Calculated properties

When the recoil ejection of H from the surface of initially bare Si(100), with buckled dimers (p(2×2)), then modified (added HCl: 0.8 per nm²) (kick along the outward normal to the H atom, which has 1 H-Si bond to the surface and lies 0.49 Å below the highest atom, 1.18 nm² cell at 0 K) is calculated with DFT (r2SCAN) (remark: this method missed its lab check on differences between elements' cohesive energies), the unrelaxed removal energy of neutral H (all atoms fixed) is 3.48 eV. When threefold-coordinated Si atom bonded to two Si and one O, close to the HfO₂/Si(001) interface (0.4 Å into the Si from interface 1, the upper (001) face of Si against HfO2, total charge 0, reaction: Si• + NH3 → Si-NH2 + H) is calculated with RPBE (remark: one path at one site in one model; the bonds that change differ from those named; the released atom ends up bonded, not free; not checked against measurements), the E_TS relative to neutral DB + NH₃(g) is 1.36 eV. When a C atom (bonded to H, O and 2 C; C-O 1.43 Å, C-C 1.52 Å; one of 3 alike) of intact adsorbed Ti(OiPr)4 on hydroxylated α-Al2O3(0001), with 15.3 bridging OH per nm² (coverage 0.73 per nm²) is calculated with PBEsol ΔSCF on r²SCAN+rVV10 geometries (remark: not checked against measurements), the core-level C 1s binding-energy shift (relative to C bonded to H, O and 2 C in gaseous Ti(OiPr)4) is -0.88 eV. When a surface O atom (bonded to H and Si, and to Al of the adsorbate; level with the adsorbate-free surface's top heavy atom) beside the adsorbed product of the step O-AlMe(OiPr)* → O-AlHMe* + Me2C=O (earlier: AlMe2(OiPr) monomer binds at O-H and loses Me as CH4) on α-cristobalite SiO2(101) with 4.9 single silanols per nm² (coverage 0.61 per nm²) is calculated with r²SCAN+rVV10 (remark: the product may have lower forms), the r(O-H) is 0.97 Å, the r(O-Si) is 1.69 Å and the d(O–Al_ads) is 1.99 Å. When a C atom (in C5H5; bonded to H and 2 C, and to 2 Ta of the surface; one of 4 alike) of the adsorbed product of the step RuCp2 → Ru(C5H5)* + C5H5* on clean Ta(110) surface (0.81 nm⁻² coverage) is calculated with PBEsol ΔSCF on r²SCAN+rVV10 geometries (remark: not checked against measurements; the product may have lower forms), the work-function-corrected C 1s BE shift (adsorbate-free surface Φ added) relative to C bonded to H, 2 C and Ru in gas-phase Ru(C5H5)2 is -1.08 eV. When Y adatom on clean anatase-TiO₂(101), single-adatom limit is calculated with rev-vdW-DF2 (remark: the same calculation in r2SCAN+rVV10 missed its lab check on barriers; the adatom is metastable, as it's lower once it enters or rearranges the surface; it may sink or react before it hops; the saddle lies beneath the surface), the E_d (hopping, second easiest direction) is 2.955 eV. We ran LAK on r²SCAN geometries on a Ga atom (bonded to 4 O; to 5 O without the defect; 2.40 Å from the defect) at an O vacancy (charge +2; the missing O was bonded to 2 In and 2 Ga; nearest metals Ga at 2.3 Å, In at 2.4 Å, Ga at 2.4 Å, In at 2.4 Å and Ga at 3.3 Å) in amorphous In-Ga oxide (In:Ga = 1:2) (remark: such values missed their lab check; a learned potential made the glass) and found that its ⁷¹Ga C_Q is 4.2 MHz. We ran DFT (r2SCAN) on a Ga vacancy with added 3 H near the interface of amorphous Al2O3 on β-Ga2O3(-201) (2.3 Å into β-Ga₂O₃ from interface 1) (remark: one site in one model; not checked against measurements) and found that its binding energy (positive if bound) relative to 3 free H atoms (Fermi level at mid-gap of β-Ga2O3) is 14.17 eV and its binding energy (positive if bound) relative to 3 free H atoms (Fermi level at the CBM of β-Ga2O3) is 9.64 eV. We ran LAK ΔSCF on r²SCAN geometries on an O atom (bonded to 1 Si at 1.57 Å and 1 La at 2.19 Å with an angle of 148°; bonded to the added La; 3.7 Å into the amorphous SiO2 from the electrode's outer plane) at La on Si's site (2.8 Å into the amorphous SiO2 from the electrode's outer plane) in a stack of amorphous SiO2 between Ru(0001) electrodes with 1.1 more O per nm² (remark: atoms' shifts narrowly missed their lab check; one small model of the interface) and found that its O 1s chemical shift relative to the same atom in the absence of the defect is -1.96 eV. We ran rev-vdW-DF2 on CH₃OH on chd-precovered Ru(101̄5) (1.2 chd/nm²) (1.69 nm² cell, chd: 1,3-cyclohexadiene) and found that its net adsorbate charge (Bader partitioning of the electron density) is -0.02 e, its change in surface work function after adsorption is -0.20 eV and its highest harmonic vibrational frequency of the adsorbate is 3260 cm-1. We ran DFT (r2SCAN) on a Sc–Ca defect pair (Sc_{Ga}–Ca_{Ga}) in wurtzite gallium mononitride [P6₃mc] (charge -1, atom: Sc with 4 N at 2.00 to 2.09 Å, part of the defect) and found that its ground-state Bader charge of Sc is 1.85 e. When Al on Si's site next to B on C's site in 4H-SiC [P63mc] (4H polytype, charge -1, spin 1/2, on the hexagonal site of Si and the quasi-cubic site of C, about Cs symmetry, nucleus: Al with 3 C at 1.96 Å and 1 B at 2.12 Å, part of the defect, 2.12 Å from the atom with the most spin) is calculated with hybrid DFT (HSE06) (remark: the isotropic part lacks core polarization), the ²⁷Al principal hyperfine constant A_ii (smallest in magnitude) is 43.0 MHz, the intermediate-magnitude principal value of the ²⁷Al hyperfine tensor is 43.1 MHz and the aluminum-27 A-tensor principal value with the largest magnitude is 129 MHz.